First-principles data

compound, symmetry, system, theory, remark, result, experimental value
orthorhombic ordered Cd0.2Hg0.8Se, Imm2, -, PET-OMat-S (machine-learned potential), -, shear modulus (Hill average) 14.44 GPa; Young's modulus (Hill average) 38.78 GPa; Poisson's ratio (Hill average) 0.343; longitudinal speed of sound in a polycrystal 2.917 km/s; transverse speed of sound in a polycrystal 1.426 km/s; elastic Debye temperature 152.4 K, -
hexagonal ZrAuAl, P6_3mc, -, r²SCAN+SOC, -, volume 18.7 Å³/atom, -
rhombohedral Au2CuSn, R3m, -, rev-vdW-DF2, -, volume 19.1 Å³/atom, -
HfPdAgSi2, I-4m2, -, HSE06, -, computed band gap 0.00 eV, -
tetragonal InGa2P3, I-4m2, biaxially strained by +1.2% in the (001) plane, PET-OMat-S (machine-learned potential), -, volume 22.9 Å³/atom, -
rhombohedral Ba3Sb2O8, R-3m, -, LDA, doubtful: it includes the strain energy of another functional's geometry, formation energy -2.41 eV/atom, -
beta-gallium(III) oxide, -, biaxially strained by +1.5% in the (010) plane, r²SCAN, -, mean lattice thermal conductivity at 300 K 16.66 W/(m K); mean lattice thermal conductivity at 300 K with a single isotope of each element 16.82 W/(m K), "unstrained Ga2O3 (β, C2/m): thermal conductivity 21 W/(m K)"
Zr3Nb3Ir2, R32, -, MACE-MPA-0 (machine-learned potential), -, elastic constant C44 45.97 GPa; Poisson's ratio (Hill average) 0.402; longitudinal speed of sound in a polycrystal 4.699 km/s; transverse speed of sound in a polycrystal 1.907 km/s; elastic Debye temperature 242.7 K, -